Crystal & Space group & Method & Remark & Result \\
\hline
rhombohedral Pb₂Fe₄Cr₂O₁₁ & R3, no. 146 & r2SCAN+U & - & largest local moment 3.70 Bohr magnetons; Js 0.00 T; energy gain of the FM state over the most stable alternative spin configuration -222 meV per magnetic atom \\
trigonal La₂RhRuI₂ & P3̄m1, no. 164 & vdW-DF-cx & the magnetic order is undecided & largest local moment 0.19 Bohr magnetons; Js 0.02 T; absolute spin polarisation at the Fermi level 14 %; energy gain of the FM state over the most stable alternative spin configuration 1 meV per magnetic atom \\
Fe4Co2NiIr & P4/mmm & r²SCAN & - & largest local moment 3.23 Bohr magnetons; Js 2.16 T; absolute spin polarisation at the Fermi level 70 %; energy gain of the FM state over the most stable alternative spin configuration 34 meV per magnetic atom \\
tetragonal EuIr₂Si₂ & P4/nmm, no. 129 & r²SCAN & - & largest local moment 6.67 Bohr magnetons; Js 0.00 T; absolute spin polarisation at the Fermi level 0.0 %; energy gain of the FM state over the most stable alternative spin configuration -10 meV per magnetic atom \\